First-principles data

When monoclinic P21/c HfO2 doped with 12.5% C on the cation sites (stress-free, one quasi-random Hf28C4O64 cell) is calculated with GGA-PBEsol (remark: not checked against measurements), the mean optical permittivity is 4.60. When Mg-doped tetragonal (P42/nmc) ZrO2 with Mg on 3.12% of cation sites and compensating vacancies on 1.56% of O sites (clamped to the polar phase's (111) plane at -1% biaxial strain, in its own lowest orientation, one quasi-random Zr31MgO63 cell) is calculated with r2SCAN+rVV10 (remark: not checked against measurements), the mean optical permittivity is 5.03.